Simulation summary

r2SCAN+rVV10 gives rhombohedral ZrBiYO5 (10-11) (space group R3m) (remark: may be polar) a surface formation energy of 1.04 J/m².

r²SCAN predicts that rhombohedral Mo4Ti3C7 (01-12) (space group R-3m) has a surface formation energy of 2.90 J/m².

Boltzmann equation in r2SCAN+rVV10 gives CuPt2O3 (space group Cccm) (temperature: 300) (remark: without scattering by spins) a r²SCAN+rVV10 κ_l,avg at room temperature of 50.9 W/m·K, a r2SCAN BTE phonon thermal conductivity κ_ph in the direction of poorest heat conduction at room temperature of 36.97 W/m·K and a max-to-min anisotropy ratio of the phonon thermal conductivity at room temperature from r²SCAN BTE calculations of 1.61.

r2SCAN+DMFT at 600 K with no U on the anions predicts that hexagonal vanadium(II) oxide (space group P63/mmc) (double counting: following, bands: r2scan, kelvin: 600, wavelength: 633) has a DMFT reflectance at 633 nm of 25 %, an optical absorption coefficient α at λ = 633 nm (DMFT) of 15.4 per μm, a threshold energy hν for an absorption coefficient of 5 per μm (insulator, DMFT) of 1.0 eV and a DMFT-calculated solar absorptivity at a film thickness of 200 nm of 78 %.

r²SCAN predicts that vaterite lutetium orthoborate (space group C2/c) has a calculated electronic band gap of 6.12 eV.

Boltzmann equation in the hybrid HSE06 gives rhombohedral GeVB2O6 (space group R-3) (temperature: 300) a mean relative phonon linewidth at room temperature (BTE, HSE06) of 0.71 % and a fractional contribution of the wave-like channel to κ_ph at room temperature (BTE, HSE06 force constants) of 0.93 %.

r2SCAN, from the optical spectrum predicts that SrAl4 (space group I4/mmm) has an ω_p,intra of 4.39 eV.

r2SCAN with independent particles and HSE06's gap, at long wavelengths predicts that monoclinic Nb3TiHf2O9N3 (space group P21) (gap: HSE06, wavelength: 589, thickness: 500) has an index of refraction n(λ → ∞) at the independent-particle level of 2.52 and a static birefringence Δn (IPA) of 0.124.

r²SCAN predicts that ZnBe3Te4 (space group Pmn21) has a modulus of rigidity of 37 GPa and a Young's modulus E of 91 GPa.

r2SCAN+U predicts that triclinic Ni6K5O12 (space group P1) has a K_0 of 46 GPa.

Boltzmann equation in r2SCAN predicts that tetragonal AlCd2AgS4 (space group I-42m) has an off-diagonal share of the lattice thermal conductivity at room temperature from r2SCAN Boltzmann transport of 4.03 %, a max-to-min anisotropy ratio of the phonon thermal conductivity at room temperature from r²SCAN BTE calculations of 1.08, a lattice thermal conductivity along the least conductive direction at room temperature (r2SCAN) of 2.10 W/m·K, a r2SCAN BTE mode-averaged phonon linewidth normalized by frequency at room temperature of 2.53 % and a mean κ_lat at room temperature obtained by solving the phonon Boltzmann equation with r2SCAN force constants of 2.23 W/m·K.

r2SCAN+rVV10 gives rhombohedral AcKS2 (space group R-3m) a modulus of rigidity of 23 GPa and a Young's modulus E of 58 GPa.

r2SCAN+rVV10 predicts that hexagonal In3Ac (10-10) (space group P63/mmc) has a work function Φ of 2.99 eV.

r²SCAN predicts that trigonal TaSnInO6 (space group P312) has a density of 7.96 g/cm³, a decomposition energy (negative if stable) of 125 meV per atom and a crystal binding energy relative to isolated atoms of 5.66 eV per atom.

GGA-PBEsol predicts that tetragonal Rh2ThLi (space group P4/mmm) has a volume of 16.8 Å^3/atom.

r²SCAN gives tetragonal Zn2HgMgS4 (space group I-42m) a max. principal κ_L (300 K, BTE, r2SCAN) of 3.96 W/m·K.

r²SCAN gives monoclinic CdCu2GeSe3S (space group Cm) a volume of 22.2 Å^3/atom.

r²SCAN gives Li3BC2 (space group C2/m) a density of 1.61 g/cm³, a decomposition energy (negative if stable) of 66 meV per atom, a crystal binding energy relative to isolated atoms of 4.55 eV per atom and a DOS at the Fermi level of 0.13 per eV per atom.

r2SCAN, for the best-conducting or the mean polarisation gives Mg3Cd5SbN (space group P4mm) (wavelength: 800, thickness: 10) a lowest plasmon resonance energy (max-conductivity or avg. polarization) of 11.72 eV.

PBEsol, with the gap widened to HSE06's predicts that hexagonal MoWSe2S2 (space group P-6m2) (carriers: holes) has an optical dielectric constant ε_∞ with the gap opened to match HSE06 of 12.6 and a static relative permittivity ε_r with the bandgap opened to match HSE06 of 12.9.

r2SCAN+rVV10 gives rhombohedral RhAlSe3 (space group R3m) a net magnetic moment μ of 0.00 Bohr magnetons per atom.

linear response in r2SCAN gives C15 Mg2La an electron-phonon coupling constant λ (r2SCAN) of 0.55.

r²SCAN predicts that tetragonal CuTh2LaAs4 (301) (space group I-42d) has a surface formation energy of 1.10 J/m².

r2SCAN+rVV10 gives MgAs2 (space group Pna21) a formation energy per atom of -0.37 eV per atom.